Relaxed structures from a DFT study of Hf(CH3O)(MeCp)2(NH3) adsorbed on Hf/N-terminated HfN(100)

They can include metastable forms and reference structures, such as a clean host or a free molecule. Learned potentials proposed many of the starting structures, and made any amorphous part.

A slab (C13H20Hf61N61O), relaxed in rev-vdW-DF2 with the first 60 atoms held:
156
Lattice="13.205 0 0 -6.2141 11.6514 0 0 0 27.5" pbc="T T F"
N 0.01 0 6
Hf 8.166 0.388 6
N 3.117 0.777 6
Hf 11.273 1.165 6
N 6.224 1.554 6
Hf 1.175 1.942 6
N 9.331 2.33 6
Hf 4.282 2.719 6
N -0.767 3.107 6
Hf 7.389 3.495 6
N 2.34 3.884 6
Hf 10.496 4.272 6
N 5.447 4.661 6
Hf 0.398 5.049 6
N 8.554 5.437 6
Hf 3.505 5.826 6
N -1.544 6.214 6
Hf 6.613 6.603 6
N 1.563 6.991 6
Hf -3.485 7.379 6
N 4.671 7.768 6
Hf -0.378 8.156 6
N 7.778 8.544 6
Hf 2.729 8.933 6
N -2.32 9.321 6
Hf 5.836 9.71 6
N 0.787 10.098 6
Hf -4.262 10.486 6
N 3.894 10.875 6
Hf -1.155 11.263 6
Hf 0.01 0 8.265
N 8.166 0.388 8.265
Hf 3.117 0.777 8.265
N 11.273 1.165 8.265
Hf 6.224 1.554 8.265
N 1.175 1.942 8.265
Hf 9.331 2.33 8.265
N 4.282 2.719 8.265
Hf -0.767 3.107 8.265
N 7.389 3.495 8.265
Hf 2.34 3.884 8.265
N 10.496 4.272 8.265
Hf 5.447 4.661 8.265
N 0.398 5.049 8.265
Hf 8.554 5.437 8.265
N 3.505 5.826 8.265
Hf -1.544 6.214 8.265
N 6.613 6.603 8.265
Hf 1.563 6.991 8.265
N -3.485 7.379 8.265
Hf 4.671 7.768 8.265
N -0.378 8.156 8.265
Hf 7.778 8.544 8.265
N 2.729 8.933 8.265
Hf -2.32 9.321 8.265
N 5.836 9.71 8.265
Hf 0.787 10.098 8.265
N -4.262 10.486 8.265
Hf 3.894 10.875 8.265
N -1.155 11.263 8.265
Hf 8.182 0.391 10.526
Hf 1.166 1.934 10.523
Hf 4.279 2.717 10.531
Hf 7.396 3.491 10.531
Hf 10.496 4.262 10.53
Hf 0.393 5.046 10.533
Hf 3.504 5.83 10.526
Hf 6.609 6.601 10.524
Hf -3.48 7.379 10.522
Hf -0.375 8.156 10.524
Hf 2.738 8.947 10.534
Hf 5.832 9.73 10.521
Hf -4.265 10.496 10.519
Hf -1.159 11.264 10.534
N 0.006 0.003 10.59
N 3.11 0.782 10.573
Hf 11.275 1.156 10.641
N 6.229 1.553 10.564
N 9.338 2.325 10.579
N -0.769 3.101 10.572
N 2.335 3.879 10.559
N 5.448 4.658 10.565
N 8.554 5.437 10.558
N -1.544 6.21 10.569
N 1.565 6.997 10.578
N 4.675 7.778 10.566
N 7.774 8.552 10.568
N -2.322 9.322 10.565
N 0.792 10.102 10.568
N 3.896 10.871 10.577
Hf 3.12 0.781 12.738
Hf 6.202 1.547 12.706
Hf 2.37 3.905 12.703
Hf 5.447 4.665 12.718
Hf 8.554 5.453 12.705
Hf -1.547 6.232 12.721
Hf 1.565 6.989 12.729
Hf 4.675 7.75 12.71
Hf 7.788 8.52 12.701
Hf -2.311 9.318 12.714
Hf 0.771 10.095 12.713
N 8.142 0.384 12.814
N 1.188 1.958 12.787
Hf 9.299 2.355 12.793
Hf -0.769 3.137 12.766
N 7.375 3.504 12.83
N 10.486 4.309 12.819
N 2.728 8.927 12.84
N 5.851 9.69 12.797
N -4.248 10.458 12.782
Hf -6.152 11.639 12.844
N 11.292 1.159 12.88
N 4.281 2.724 12.86
N 0.406 5.054 12.86
N 3.511 5.831 12.86
N 6.612 6.604 12.857
N -3.483 7.383 12.854
N -0.374 8.157 12.856
Hf 3.886 10.869 12.861
N -1.159 11.261 12.875
H 0.779 2.608 14.771
H 8.286 2.881 14.856
H 6.985 10.387 15.009
O 4.133 10.963 15.001
H -3.745 11.375 14.971
Hf 11.229 1.265 15.138
N -0.078 2.851 15.306
H -0.127 3.874 15.401
C -5.959 11.376 15.423
H 1.621 11.56 15.419
C 9.114 2.528 15.492
H 10.508 4.291 15.492
C 1.642 0.14 15.553
H 3.24 9.194 15.599
H 5.014 9.28 15.86
C 4.071 9.86 15.889
C 10.194 3.358 15.959
H 0.126 2.466 16.256
C 7.868 0.431 16.389
C 8.966 1.444 16.421
H 6.891 0.924 16.532
C 12.797 0.171 16.655
C 1.806 0.865 16.748
H 3.954 0.964 16.828
H 3.171 2.551 16.799
H 3.903 10.199 16.926
C 10.742 2.746 17.107
H 5.792 11.246 17.139
C 3.077 1.522 17.191
H 1.767 11.334 17.186
C 0.575 0.872 17.43
C 9.984 1.569 17.387
H -1.625 3.111 17.698
H 10.15 0.89 18.222
H 3.139 1.583 18.288
H 0.412 1.285 18.428

A slab (C13H20Hf61N61O), relaxed in rev-vdW-DF2 with the first 60 atoms held:
156
Lattice="13.205 0 0 -6.2141 11.6514 0 0 0 27.5" pbc="T T F"
N 0.01 0 6
Hf 8.166 0.388 6
N 3.117 0.777 6
Hf 11.273 1.165 6
N 6.224 1.554 6
Hf 1.175 1.942 6
N 9.331 2.33 6
Hf 4.282 2.719 6
N -0.767 3.107 6
Hf 7.389 3.495 6
N 2.34 3.884 6
Hf 10.496 4.272 6
N 5.447 4.661 6
Hf 0.398 5.049 6
N 8.554 5.437 6
Hf 3.505 5.826 6
N -1.544 6.214 6
Hf 6.613 6.603 6
N 1.563 6.991 6
Hf -3.485 7.379 6
N 4.671 7.768 6
Hf -0.378 8.156 6
N 7.778 8.544 6
Hf 2.729 8.933 6
N -2.32 9.321 6
Hf 5.836 9.71 6
N 0.787 10.098 6
Hf -4.262 10.486 6
N 3.894 10.875 6
Hf -1.155 11.263 6
Hf 0.01 0 8.265
N 8.166 0.388 8.265
Hf 3.117 0.777 8.265
N 11.273 1.165 8.265
Hf 6.224 1.554 8.265
N 1.175 1.942 8.265
Hf 9.331 2.33 8.265
N 4.282 2.719 8.265
Hf -0.767 3.107 8.265
N 7.389 3.495 8.265
Hf 2.34 3.884 8.265
N 10.496 4.272 8.265
Hf 5.447 4.661 8.265
N 0.398 5.049 8.265
Hf 8.554 5.437 8.265
N 3.505 5.826 8.265
Hf -1.544 6.214 8.265
N 6.613 6.603 8.265
Hf 1.563 6.991 8.265
N -3.485 7.379 8.265
Hf 4.671 7.768 8.265
N -0.378 8.156 8.265
Hf 7.778 8.544 8.265
N 2.729 8.933 8.265
Hf -2.32 9.321 8.265
N 5.836 9.71 8.265
Hf 0.787 10.098 8.265
N -4.262 10.486 8.265
Hf 3.894 10.875 8.265
N -1.155 11.263 8.265
Hf 8.162 0.41 10.52
Hf 11.27 1.175 10.519
Hf 1.172 1.943 10.533
Hf 4.298 2.722 10.524
Hf 10.486 4.264 10.524
Hf 0.396 5.048 10.531
Hf 3.512 5.821 10.531
Hf 6.612 6.592 10.529
Hf -3.49 7.377 10.533
Hf -0.38 8.16 10.526
Hf 2.724 8.931 10.523
Hf 5.841 9.71 10.522
Hf -4.258 10.487 10.524
Hf -1.146 11.278 10.533
N 0.009 0.001 10.564
N 3.123 0.782 10.572
N 6.226 1.55 10.578
N 9.327 2.333 10.592
N -0.773 3.112 10.572
Hf 7.39 3.487 10.642
N 2.345 3.882 10.567
N 5.454 4.655 10.58
N 8.552 5.432 10.572
N -1.549 6.21 10.559
N 1.565 6.988 10.565
N 4.671 7.768 10.559
N 7.777 8.541 10.568
N -2.318 9.328 10.578
N 0.791 10.109 10.566
N 3.89 10.882 10.568
Hf 3.102 0.777 12.719
Hf -0.763 3.111 12.734
Hf 2.318 3.878 12.71
Hf -1.514 6.235 12.703
Hf 1.563 6.994 12.718
Hf 4.669 7.782 12.704
Hf 7.775 8.564 12.719
Hf -2.32 9.319 12.728
Hf 0.792 10.081 12.709
Hf 3.905 10.851 12.701
Hf -6.195 11.649 12.713
N 8.181 0.369 12.794
N 11.286 1.137 12.784
Hf 9.382 2.317 12.844
N 4.258 2.715 12.815
N 10.509 4.288 12.794
Hf 5.418 4.682 12.798
Hf 8.554 5.47 12.763
N 3.492 5.836 12.829
N 6.601 6.641 12.81
N -1.156 11.259 12.837
Hf 6.215 1.55 12.863
N 1.171 1.94 12.873
N 7.411 3.493 12.883
N 0.398 5.055 12.859
N -3.478 7.385 12.862
N -0.373 8.162 12.86
N 2.729 8.934 12.857
N 5.839 9.713 12.853
N -4.258 10.488 12.856
H 10.091 4.921 14.778
H 4.36 5.054 14.847
H 9.266 1.051 15.009
O 6.454 1.648 14.991
H 11.758 2.022 14.983
Hf 7.338 3.611 15.143
N 9.245 5.163 15.33
C 9.544 2.029 15.436
H 9.193 6.186 15.419
H 6.518 6.637 15.369
C 5.229 4.793 15.474
H -0.678 11.523 15.522
C 10.933 2.429 15.574
C 6.293 0.577 15.905
C 6.256 5.716 15.887
H 7.246 0.03 16.042
H 9.466 4.783 16.278
H 4.503 2.911 16.451
C 5.187 3.758 16.468
C 8.876 2.481 16.662
C 11.097 3.152 16.77
H 0.042 3.25 16.848
H -0.743 4.836 16.844
H 5.96 0.947 16.889
H 8.074 1.91 17.134
C 6.842 5.208 17.069
C -0.835 3.802 17.221
C 9.863 3.169 17.445
C 6.159 4.014 17.456
H 7.659 5.664 17.629
H -0.772 3.847 18.318
H 9.703 3.589 18.44
H 5.951 2.249 18.687
C 6.359 3.268 18.738
H 7.419 3.199 19.017
H 5.837 3.786 19.559

A slab (C13H20Hf61N61O, net moment 0.8 μB), relaxed in rev-vdW-DF2 with the first 60 atoms held:
156
Lattice="13.205 0 0 -6.2141 11.6514 0 0 0 27.5" pbc="T T F"
N 0.01 0 6
Hf 8.166 0.388 6
N 3.117 0.777 6
Hf 11.273 1.165 6
N 6.224 1.554 6
Hf 1.175 1.942 6
N 9.331 2.33 6
Hf 4.282 2.719 6
N -0.767 3.107 6
Hf 7.389 3.495 6
N 2.34 3.884 6
Hf 10.496 4.272 6
N 5.447 4.661 6
Hf 0.398 5.049 6
N 8.554 5.437 6
Hf 3.505 5.826 6
N -1.544 6.214 6
Hf 6.613 6.603 6
N 1.563 6.991 6
Hf -3.485 7.379 6
N 4.671 7.768 6
Hf -0.378 8.156 6
N 7.778 8.544 6
Hf 2.729 8.933 6
N -2.32 9.321 6
Hf 5.836 9.71 6
N 0.787 10.098 6
Hf -4.262 10.486 6
N 3.894 10.875 6
Hf -1.155 11.263 6
Hf 0.01 0 8.265
N 8.166 0.388 8.265
Hf 3.117 0.777 8.265
N 11.273 1.165 8.265
Hf 6.224 1.554 8.265
N 1.175 1.942 8.265
Hf 9.331 2.33 8.265
N 4.282 2.719 8.265
Hf -0.767 3.107 8.265
N 7.389 3.495 8.265
Hf 2.34 3.884 8.265
N 10.496 4.272 8.265
Hf 5.447 4.661 8.265
N 0.398 5.049 8.265
Hf 8.554 5.437 8.265
N 3.505 5.826 8.265
Hf -1.544 6.214 8.265
N 6.613 6.603 8.265
Hf 1.563 6.991 8.265
N -3.485 7.379 8.265
Hf 4.671 7.768 8.265
N -0.378 8.156 8.265
Hf 7.778 8.544 8.265
N 2.729 8.933 8.265
Hf -2.32 9.321 8.265
N 5.836 9.71 8.265
Hf 0.787 10.098 8.265
N -4.262 10.486 8.265
Hf 3.894 10.875 8.265
N -1.155 11.263 8.265
Hf 8.168 0.39 10.536
Hf 11.277 1.182 10.548
Hf 1.164 1.953 10.534
N 9.33 2.333 10.522
Hf 4.281 2.719 10.53
Hf 7.39 3.494 10.533
Hf 0.388 5.036 10.532
Hf 3.506 5.824 10.532
Hf 6.612 6.604 10.53
Hf -3.481 7.377 10.536
Hf -0.383 8.152 10.535
Hf 2.73 8.935 10.532
Hf 5.834 9.71 10.532
Hf -4.261 10.485 10.531
Hf -1.154 11.262 10.529
N 0.011 0.005 10.572
N 3.112 0.779 10.572
N 6.222 1.552 10.571
N -0.764 3.107 10.595
N 2.338 3.886 10.559
Hf 10.509 4.265 10.555
N 5.448 4.66 10.572
N 8.557 5.436 10.568
N -1.542 6.21 10.558
N 1.559 6.985 10.57
N 4.67 7.767 10.565
N 7.778 8.544 10.572
N -2.319 9.321 10.566
N 0.785 10.096 10.571
N 3.897 10.879 10.553
Hf 3.125 0.774 12.72
Hf 6.22 1.553 12.729
Hf 9.31 2.325 12.676
Hf 2.349 3.885 12.714
Hf 5.448 4.659 12.728
Hf 8.543 5.443 12.716
Hf -1.547 6.225 12.727
Hf 1.573 7.001 12.714
Hf 4.673 7.766 12.719
Hf 7.78 8.543 12.726
Hf -2.322 9.325 12.72
Hf 0.785 10.101 12.726
Hf 3.889 10.866 12.706
Hf -6.197 11.64 12.716
N 1.184 1.935 12.825
N 0.404 5.062 12.806
N 8.165 0.385 12.866
N 11.274 1.161 12.873
N 4.281 2.716 12.86
Hf -0.749 3.11 12.868
N 7.385 3.497 12.861
N 10.494 4.271 12.886
N 3.507 5.83 12.857
N 6.611 6.602 12.854
N -3.488 7.382 12.866
N -0.376 8.158 12.856
N 2.731 8.933 12.862
N 5.837 9.709 12.859
N -4.261 10.486 12.857
N -1.156 11.262 12.854
H 10.401 1.682 14.803
H 9.98 3.321 14.831
H 1.321 4.27 14.964
H -0.649 5.654 15.063
O -0.485 3.219 15.169
H -2.077 6.774 15.232
H 4.892 10.912 15.198
N 9.997 2.442 15.388
H 1.48 2.512 15.397
C 0.875 3.425 15.546
H 9.054 2.202 15.708
C -1.246 6.274 15.765
H 0.154 0.408 15.995
H 3.353 11.419 15.996
H -0.579 7.07 16.131
C 4.38 11.055 16.169
H 9.309 5.123 16.256
H 0.949 3.723 16.608
H 4.285 10.052 16.618
C 12.758 0.653 16.874
C -1.789 5.445 16.886
Hf 11.555 2.873 17.036
C 10.094 4.965 16.998
C 11.403 0.298 17.058
C 0.007 1.39 18.009
C -1.074 5.025 18.05
H 1.028 1.71 18.2
C 9.946 4.258 18.23
C 10.973 0.848 18.304
H -0.058 5.321 18.308
H 9.019 3.857 18.63
H 9.997 0.694 18.759
C 12.102 1.487 18.911
C -1.998 4.327 18.901
H 12.135 1.898 19.914
H -1.797 3.995 19.914

A slab (C13H20Hf61N61O, net moment 0.8 μB), relaxed in rev-vdW-DF2 with the first 60 atoms held:
156
Lattice="13.205 0 0 -6.2141 11.6514 0 0 0 27.5" pbc="T T F"
N 0.01 0 6
Hf 8.166 0.388 6
N 3.117 0.777 6
Hf 11.273 1.165 6
N 6.224 1.554 6
Hf 1.175 1.942 6
N 9.331 2.33 6
Hf 4.282 2.719 6
N -0.767 3.107 6
Hf 7.389 3.495 6
N 2.34 3.884 6
Hf 10.496 4.272 6
N 5.447 4.661 6
Hf 0.398 5.049 6
N 8.554 5.437 6
Hf 3.505 5.826 6
N -1.544 6.214 6
Hf 6.613 6.603 6
N 1.563 6.991 6
Hf -3.485 7.379 6
N 4.671 7.768 6
Hf -0.378 8.156 6
N 7.778 8.544 6
Hf 2.729 8.933 6
N -2.32 9.321 6
Hf 5.836 9.71 6
N 0.787 10.098 6
Hf -4.262 10.486 6
N 3.894 10.875 6
Hf -1.155 11.263 6
Hf 0.01 0 8.265
N 8.166 0.388 8.265
Hf 3.117 0.777 8.265
N 11.273 1.165 8.265
Hf 6.224 1.554 8.265
N 1.175 1.942 8.265
Hf 9.331 2.33 8.265
N 4.282 2.719 8.265
Hf -0.767 3.107 8.265
N 7.389 3.495 8.265
Hf 2.34 3.884 8.265
N 10.496 4.272 8.265
Hf 5.447 4.661 8.265
N 0.398 5.049 8.265
Hf 8.554 5.437 8.265
N 3.505 5.826 8.265
Hf -1.544 6.214 8.265
N 6.613 6.603 8.265
Hf 1.563 6.991 8.265
N -3.485 7.379 8.265
Hf 4.671 7.768 8.265
N -0.378 8.156 8.265
Hf 7.778 8.544 8.265
N 2.729 8.933 8.265
Hf -2.32 9.321 8.265
N 5.836 9.71 8.265
Hf 0.787 10.098 8.265
N -4.262 10.486 8.265
Hf 3.894 10.875 8.265
N -1.155 11.263 8.265
Hf 8.165 0.383 10.535
Hf 11.272 1.166 10.529
Hf 1.176 1.941 10.53
Hf 4.281 2.718 10.532
Hf 7.391 3.498 10.532
Hf 10.498 4.275 10.535
Hf 0.397 5.049 10.533
Hf 3.507 5.826 10.53
N -1.54 6.215 10.523
Hf 6.613 6.602 10.532
Hf -3.472 7.391 10.549
Hf 2.725 8.936 10.536
Hf 5.834 9.71 10.531
Hf -4.247 10.482 10.534
Hf -1.161 11.248 10.532
N 3.12 0.776 10.559
N 6.222 1.547 10.57
N 9.33 2.328 10.571
N -0.767 3.105 10.571
N 2.34 3.884 10.572
N 5.448 4.66 10.565
N 8.557 5.443 10.554
N 1.562 6.993 10.568
N 4.67 7.768 10.572
Hf -0.39 8.165 10.556
N 7.782 8.548 10.573
N -2.321 9.324 10.595
N 0.782 10.098 10.557
N 3.894 10.876 10.566
N -6.199 11.648 10.572
Hf 0.004 0.006 12.72
Hf 3.115 0.785 12.714
Hf 6.229 1.567 12.713
Hf 9.336 2.331 12.726
Hf -0.764 3.103 12.729
Hf 2.339 3.883 12.728
Hf 5.445 4.662 12.72
Hf 8.55 5.429 12.706
Hf -1.538 6.194 12.678
Hf 1.574 6.984 12.716
Hf 4.669 7.769 12.726
Hf 7.765 8.546 12.717
Hf 0.798 10.1 12.726
Hf 3.899 10.875 12.72
N -4.272 10.491 12.826
N -1.145 11.275 12.805
N 8.168 0.392 12.855
N 11.273 1.164 12.854
N 1.174 1.94 12.86
N 4.286 2.723 12.857
N 7.389 3.498 12.862
N 10.494 4.27 12.866
N 0.402 5.047 12.861
N 3.506 5.824 12.854
N 6.612 6.603 12.86
N -3.489 7.379 12.874
N -0.378 8.154 12.886
N 2.733 8.932 12.865
Hf -2.325 9.34 12.869
N 5.836 9.71 12.856
H -2.616 6.862 14.816
H -0.975 7.266 14.831
H 3.958 0.069 14.959
H -0.105 10.64 15.062
H 8.155 6.343 15.224
O -2.343 9.633 15.17
H 1.535 9.854 15.202
N -1.753 6.869 15.396
H -3.887 11.042 15.389
C -2.797 10.934 15.542
H -1.516 5.926 15.717
C 0.727 10.378 15.749
H 8.09 8.878 16.003
H 9.305 5.227 16.052
H 1.153 11.328 16.108
C 8.504 5.969 16.205
H 0.94 7.502 16.271
H 7.653 5.426 16.649
H -2.572 11.142 16.604
C 8.587 8.473 16.886
C 0.245 9.524 16.879
C 0.437 8.132 17.007
Hf -2.095 8.453 17.043
C 8.91 7.112 17.085
C -4.179 9.231 18.013
C -0.457 9.976 18.039
C -0.118 7.687 18.245
H -4.375 10.285 18.193
C -3.608 7.004 18.332
H -0.669 11.015 18.284
H -0.042 6.684 18.657
H 9.922 6.075 18.797
C -3.573 8.307 18.925
C -0.643 8.843 18.903
H -3.223 8.54 19.925
H -1.03 8.878 19.915
